DFT results

| compound | symmetry | system | method | minimum H-Hf bond distance at the defect site [Å] | net integrated spin magnetization [Bohr magnetons] |
|---|---|---|---|---|---|
| monoclinic HfO2 | No. 14 | pair made of Zr incorporated on the Hf sublattice and a H interstitial (Zr(Hf)–H(i)), C1 geometry, q = -1 | r2SCAN | 1.978 | 0 |